DFT results

DFT-r2SCAN gives Sr2ZnN2 [I4/mmm] (at 600 K) a frequency at which the normalised accumulated lattice thermal conductivity for 100 nm crystallites reaches 50% of 88 cm⁻¹ and a frequency at which the normalised accumulated lattice thermal conductivity for 100 nm crystallites reaches 90% of 195 cm⁻¹. r²SCAN+U gives FeCoGe2O6 [C2/c, no. 15] (temperature: 600 K) a phonon thermal conductivity of 4.1 W/m·K, a lattice thermal conductivity κ_pure of isotopically pure material of 4.1 W/m·K, a κL at 100 nm grain size of 3.2 W/m·K, a phonon thermal diffusivity of 1.2 mm²/s, an isochoric heat capacity per unit volume of 3.37 MJ/(m³ K) and a mode-heat-capacity-weighted average anharmonic linewidth as a percentage of frequency of 3.6. r²SCAN+rVV10 gives ScBiTe3 [R3m, no. 160] (temperature: 600 K) a κ_lat (a axis) of 1.5 W/m·K, a κL along b of 1.5 W/m·K and a κL along c of 0.49 W/m·K. DFT-r2SCAN gives Mo3Na2Te3O16 [C2, no. 5] (remark: without LO-TO splitting) a highest phonon wavenumber at q = 0 (without LO–TO splitting) of 945 cm⁻¹. HSE06+SOC predicts that holes in W2InAgO8 [P2/c, no. 13] (remark: The holes are so heavy that they may hop rather than move in bands, which the calculation assumes) has a thermopower at room temperature for a doping level of 1e+18 cm⁻³ of 754 μV K⁻¹, a thermopower at room temperature for a doping level of 1e+19 cm⁻³ of 555 μV K⁻¹, a thermopower at room temperature for a doping level of 1e+20 cm⁻³ of 359 μV K⁻¹ and a thermopower at room temperature for a doping level of 1e+21 cm⁻³ of 173 μV K⁻¹. DFT-r2SCAN predicts that CaLu2O4 [Cmcm] (remark: without LO-TO splitting) has a highest phonon wavenumber at q = 0 (without LO–TO splitting) of 625 cm⁻¹. r²SCAN+SOC predicts that MoWS4 [P-3m1, no. 164] (remark: The undoped crystal's own electrons and holes change the coefficient by 10 μV/K or more up to 10¹⁸ per cm³ at 900 K, and the second set's often at heavier doping and lower temperature too. Those values hang on the gap, and on giving electrons and holes the same relaxation time. r2SCAN usually makes a gap too narrow. HSE06 gives these bands a gap of 1.33 eV) has an intrinsic a-axis thermopower at 600 K of -119 μV K⁻¹ and an intrinsic a-axis thermopower at 900 K of -53 μV K⁻¹. r²SCAN+U and HSE06 predicts that V2S3O12 [C2/c, no. 15] has an εs of 8.9.